Simulation summary

* the reaction SiCl4* → SiCl3* + Cl* on Si-terminated C54-TiSi2(111) precovered with 10.3 Cl per nm², 1.36 nm² cell: harmonic transition-state theory on rev-vdW-DF2 (remark: this method missed its lab check on clean surfaces' barriers; the surface itself rearranges; the layer rearranges into a lower form than its reference; an adsorbed state may be short-lived; the layer has a lower arrangement that the search missed; the barrier may be too high, as the path starts above the reactants' lowest state; counts from the reactant's rearranged layer; the top may be too high, as its layer is in a higher form than the reactant's; may include a further rebuilding of the surface; the barrier may be too low, as DFT didn't follow the whole path; may be too fast, as any rise to the separated fragments isn't counted) log10 of the forward rate constant in s⁻¹ at 200 °C -9.5, log10 of the forward rate constant in s⁻¹ at 300 °C -5.5, log10 of the forward rate constant in s⁻¹ at 400 °C -2.8
* reaction TaCp(NH)(CO)2* → TaCp(CO)2* + NH* on N-terminated ε-TaN(10-11): harmonic transition-state theory on optB88-vdW//rev-vdW-DF2 (remark: the same calculation in rev-vdW-DF2 missed its lab check on barriers; the barrier may be far too high, as the path may not begin at the reactant's lowest pose; only an estimate, as no saddle converged) log10 of the forward rate constant in s⁻¹ at 200 °C 5.7, log10 of the forward rate constant in s⁻¹ at 300 °C 7.0, log10 of the forward rate constant in s⁻¹ at 400 °C 7.9
* reaction Si2H6* → 2 SiH3* on Si-terminated tetragonal WSi2(112) precovered with 14.5 Si per nm², surface cell area 1.24 nm²: harmonic transition-state theory on RPBE//rev-vdW-DF2 (remark: the surface itself rearranges; the layer rearranges into a lower form than its reference; an adsorbed state may be short-lived; the search may have missed a lower arrangement of the layer) log10 of the forward rate constant in s⁻¹ at 200 °C -2.5, log10 of the forward rate constant in s⁻¹ at 300 °C -0.1, log10 of the forward rate constant in s⁻¹ at 400 °C 1.6
* reaction Mo(C6H6)2* + O* → Mo(cyclo[CCHCHCHCHCH])(C6H6)* + OH* on Mo(321) precovered with 10.8 O per nm², surface cell area 1.67 nm²: harmonic transition-state theory on rev-vdW-DF2 (remark: this method missed its lab check on clean surfaces' barriers; includes a transfer of charge that depends on the cell, and is probably overstated; an adsorbed state may be short-lived; it may split as it lands; the barrier may be too high, as the path starts above the reactants' lowest state; may be too fast, as any rise to the separated fragments isn't counted) log10 of the forward rate constant in site⁻¹ s⁻¹ at 200 °C and unit coverages -12.2, log10 of the forward rate constant in site⁻¹ s⁻¹ at 300 °C and unit coverages -8.0, log10 of the forward rate constant in site⁻¹ s⁻¹ at 400 °C and unit coverages -5.0
* reaction IrCp(CO)2* → IrCp(CO)* + CO* on Ir(211) precovered with 1.6 (Cp) per nm², surface cell area 1.82 nm²: harmonic transition-state theory on optB88-vdW//rev-vdW-DF2 (remark: the same calculation in rev-vdW-DF2 missed its lab check on clean surfaces' barriers; may be too fast, as any rise to the separated fragments isn't counted) log10 of the forward rate constant in s⁻¹ at 200 °C 12.6, log10 of the forward rate constant in s⁻¹ at 300 °C 12.7, log10 of the forward rate constant in s⁻¹ at 400 °C 12.7, log10 of the reactive sticking coefficient at 300 °C, neglecting site blocking by the layer 0.0
* dissociation of adsorbed CH into C and H adatoms on Rh(211) with 5.6 preadsorbed C atoms per nm², surface cell area 1.07 nm²: harmonic transition-state theory on r²SCAN+rVV10//rev-vdW-DF2 (remark: the same calculation in rev-vdW-DF2 missed its lab check on clean surfaces' barriers; the layer rearranges into a lower form than its reference; the layer has a lower arrangement that the search missed; the surface itself rearranges; counts from the reactant's rearranged layer; the slab's lower magnetic state isn't used) log10 of the forward rate constant in s⁻¹ at 200 °C 1.5, log10 of the forward rate constant in s⁻¹ at 300 °C 3.6, log10 of the forward rate constant in s⁻¹ at 400 °C 5.1, log10 of the reverse reaction rate per site in s⁻¹ at unit coverages and 300 °C 5.1
* the reaction HI* + O* → OH* + I* on Si/Ti-terminated Ti5Si3(0001): harmonic transition-state theory on r²SCAN+rVV10//rev-vdW-DF2 (remark: the same calculation in rev-vdW-DF2 missed its lab check on barriers; run without spin, with rev-vdW-DF2's change with spin added; the program warned about an electronic state; an adsorbed atom has sunk below the surface; the barrier may be far too high, as the path may not begin at the reactant's lowest pose) log10 of the forward rate constant in site⁻¹ s⁻¹ at 200 °C and unit coverages 5.8, log10 of the forward rate constant in site⁻¹ s⁻¹ at 300 °C and unit coverages 7.1, log10 of the forward rate constant in site⁻¹ s⁻¹ at 400 °C and unit coverages 8.0
* cyclo[CH(SiH2)CHCHCHCH](ads) → C5H5(ads) + SiH2(ads) over Co/Si-terminated CoSi2 (110): harmonic transition-state theory on RPBE//rev-vdW-DF2 log10 of the forward rate constant in s⁻¹ at 200 °C 6.1, log10 of the forward rate constant in s⁻¹ at 300 °C 7.4, log10 of the forward rate constant in s⁻¹ at 400 °C 8.4, log10 of the reverse reaction rate per site in s⁻¹ at unit coverages and 300 °C 8.4